First-principles data

Task: estimate the PET-MAD-S 1.6 (machine-learned potential) result for zinc-blende ZnSe (space group F-43m) (+2% biaxial strain in the (110) plane).
Answer: total energy per atom referenced to zero strain 6.570 meV atom⁻¹ and average in-plane stress (tensile positive) 2.283 GPa

Task: estimate the PBEsol+D3 result for Rb3KS2 (space group P-4m2).
Answer: atomic volume 36 Å³/atom

Q: What does PBEsol+SOC give for trigonal Cd<sub>2</sub>MgSTe<sub>2</sub> (space group P3m1, #156)?
A: The elastic stiffness c13 is 29.06 GPa, the elastic stiffness c33 is 71.70 GPa, the elastic stiffness c44 is 12.10 GPa, the ν (Hill average) is 0.349, the longitudinal sound speed in the polycrystalline material is 3.565 km/s and the polycrystalline shear wave velocity is 1.717 km/s.

Task: estimate the MACE-MPA-0 (machine-learned potential) result for rhombohedral BaO<sub>8</sub>S<sub>2</sub>Zn (space group R-3, #148).
Answer: frequency of the lowest Γ-point optical mode (negative values denote imaginary frequencies) 75.65 cm^-1

Q: What does r2SCAN+D3(BJ) give for monoclinic Hf<sub>2</sub>S<sub>2</sub>SeTe<sub>3</sub>Zr (space group Cm, #8)?
A: The crystal density is 6.578 g cm⁻³, the average nearest-neighbor distance is 2.679 Å, the cell parameter a is 14.86 Å, the b lattice parameter is 3.807 Å, the unit-cell parameter c is 9.076 Å and the lattice angle β of the conventional cell is 106.6 degrees.

Task: estimate the r2SCAN result for triclinic AgLu<sub>3</sub>O<sub>6</sub> (space group P-1, #2).
Answer: frequency of the lowest Γ-point optical mode (negative values denote imaginary frequencies) 90.35 cm^-1

Q: What does r2SCAN+D3(BJ) give for AgCN (space group P6mm)?
A: The m<sub>e</sub>* is 0.35 m_e.

Task: estimate the LDA result for tetragonal O<sub>2</sub>RbSc (space group P4/nmm, #129) (at 3 GPa) (remark: doubtful: it includes the strain energy of another functional's geometry).
Answer: H − H(P63/mmc) 95.39 meV atom⁻¹

Q: What does PBEsol give for BaGa2SeSTe2 (space group Ama2, #40) (remark: doubtful)?
A: The mean electronic dielectric constant ε<sub>∞</sub> is 7.363 and the long-wavelength index of refraction (isotropic average) is 2.713.

Task: estimate the MS-B86bl result for trigonal Cl<sub>6</sub>RbSbSr (space group P312, #149) (using the RbCaSbCl<sub>6</sub> cell parameters).
Answer: calculated energy band gap 3.8 eV

Task: estimate the SCAN+rVV10 result for orthorhombic GeHfO<sub>8</sub>Sn<sub>2</sub> (space group Cmmm, #65).
Answer: orientationally averaged effective hole mass (harmonic average) 1.655 m_e

Task: estimate the HSE06 result for Cu2GeS3 (space group Imm2) (+2.4% uniaxial strain along [001]).
Answer: atomic volume 19 Å³/atom

Task: estimate the r2SCAN+SOC result for CuAl2-type NiTa<sub>2</sub> (space group I4/mcm, #140) ((001) plane strained biaxially by +3%).
Answer: DOS within ~0.2 eV of E<sub>F</sub> 0.855 states/eV per atom, total energy per atom referenced to zero strain 36.66 meV atom⁻¹ and average in-plane stress (tensile positive) 12.01 GPa

Q: What does r2SCAN+SOC give for Ni2Ga2Sn (space group P-3m1) (-4.5% biaxial strain in the (0001) plane, other dimensions held)?
A: The DOS within ~0.2 eV of E<sub>F</sub> is 0.225 states/eV per atom, the total energy per atom referenced to zero strain is 61.11 meV atom⁻¹ and the average in-plane stress (tensile positive) is -16.30 GPa.

Task: estimate the PET-OMat-S (machine-learned potential) result for cubic HgMg<sub>3</sub>Se<sub>4</sub> (space group Pm-3m, #221).
Answer: polycrystalline shear wave velocity 2.470 km/s and Debye temperature from elastic constants 291.6 K

Task: estimate the M08-SO result for tetragonal HfO<sub>4</sub>Sn (space group I-4m2, #119) (biaxially strained by +1.6% in the (110) plane, cell otherwise fixed).
Answer: calculated energy band gap 7.4 eV

Q: What does LDA give for monoclinic Mg<sub>5</sub>S<sub>3</sub>Se<sub>2</sub> (space group Cm, #8) ((001) plane strained biaxially by +1.2%)?
A: The total energy per atom referenced to zero strain is 1.242 meV atom⁻¹ and the average in-plane stress (tensile positive) is 0.723 GPa.

Q: What does PBEsol give for rhombohedral O<sub>6</sub>PbTiZn<sub>2</sub> (space group R3, #146)?
A: The atomic volume is 11 Å³/atom.

Task: estimate the vdW-DF result for orthorhombic AlInMgS<sub>4</sub> (space group P222, #16).
Answer: orientationally averaged effective hole mass (harmonic average) 1.512 m_e and ΔE<sub>mix</sub> vs. P-42m MgIn<sub>2</sub>S<sub>4</sub> and P-42m MgAl<sub>2</sub>S<sub>4</sub> 0.364 meV atom⁻¹

Q: What does r2SCAN+rVV10 give for rhombohedral cobalt carbodiimide (space group R-3m, #166) (remark: doubtful: a missing or small moment may come from starting with too little spin, or none)?
A: The calculated energy band gap is 0.0 eV.

Task: estimate the r2SCAN result for rocksalt silver bromide.
Answer: crystal density 6.443 g cm⁻³, average nearest-neighbor distance 2.892 Å, cell parameter a 5.785 Å and average Ag-site bond length (6 nearest neighbors) 2.892 Å
Experimentally, it has a density of 6.47 g/cm³ (single crystal, 293 K) and a = 5.77 Å (sodium chloride structure, 298 K).

Q: What does BEEF-vdW give for In2GaAlP4 (space group P-4m2)?
A: The frequency of the lowest Γ-point optical mode (negative values denote imaginary frequencies) is 61.70 cm^-1.

Q: What does PBEsol give for tetragonal In<sub>2</sub>KNaSi<sub>2</sub> (space group P4mm, #99)?
A: The atomic volume is 26 Å³/atom.

Q: What does PBEsol+DMFT give for tetragonal trititanium aluminide (space group I4/mmm, #139)?
A: The max. long-lived d moment (PM state) is 0.200 Bohr magnetons, the instantaneous d-shell moment (maximum over sites) is 1.672 Bohr magnetons and the m*/m<sub>band</sub> is 1.216.

Task: estimate the PBEsol result for orthorhombic Cu<sub>2</sub>MoTi (space group Imm2, #44).
Answer: DOS within ~0.2 eV of E<sub>F</sub> 1.167 states/eV per atom, mean Fermi speed 1.834 10⁵ m/s, polycrystalline shear modulus in the Voigt-Reuss-Hill approximation 40.01 GPa, aggregate Young's modulus Y (VRH) 111.8 GPa, isotropically averaged Drude plasma energy 3.511 eV and in-plane Drude plasma frequency 3.277 eV

Task: estimate the PBEsol result for Si5C4Ge (space group I-4).
Answer: polycrystalline shear modulus in the Voigt-Reuss-Hill approximation 140.7 GPa, aggregate Young's modulus Y (VRH) 333.6 GPa, elastic stiffness c11 332.1 GPa, elastic stiffness c12 82.64 GPa and elastic stiffness c13 110.7 GPa

Q: What does PET-MAD-S 1.6 (machine-learned potential) give for Sn3Si5 (space group R3m) (remark: without LO-TO splitting)?
A: The top zone-centre optical mode is 462 cm^-1.

Task: estimate the HSE06 result for monoclinic Bi<sub>2</sub>GeIn<sub>2</sub> (space group C2/m, #12) (remark: doubtful).
Answer: DOS within ~0.2 eV of E<sub>F</sub> 0.329 states/eV per atom

Q: What does PET-OMat-S (machine-learned potential) give for rhombohedral lithium azide (space group R-3m, #166) (remark: doubtful: the cell is unstable against strain in DFT)?
A: The polycrystalline shear modulus in the Voigt-Reuss-Hill approximation is 15.61 GPa, the aggregate Young's modulus Y (VRH) is 40.43 GPa, the elastic stiffness c11 is 45.99 GPa, the elastic stiffness c12 is 13.74 GPa, the elastic stiffness c13 is 15.01 GPa and the elastic stiffness c33 is 155.0 GPa.

Q: What does r2SCAN give for Ca2In3GaTe8 (space group Pm) (+3.6% biaxial strain in the (010) plane) (remark: without LO-TO splitting)?
A: The top zone-centre optical mode is 205 cm^-1.

Task: estimate the AFQMC result for trigonal CaO<sub>6</sub>SeSi (space group P312, #149).
Answer: cohesive energy 4.996 eV/atom

Task: estimate the CAM-B3LYP result for monoclinic H<sub>4</sub>S<sub>3</sub>SeSr<sub>2</sub> (space group Cm, #8) (remark: doubtful: it includes the strain energy of another functional's geometry).
Answer: ΔE<sub>mix</sub> vs. P-3m1 SrH<sub>2</sub>S<sub>2</sub> and P-3m1 SrH<sub>2</sub>Se<sub>2</sub> 1.269 meV atom⁻¹